Calculated properties

r²SCAN+rVV10 run on SnGeSiS6 (Fdd2) finished: volume = 24.1 Å³ per atom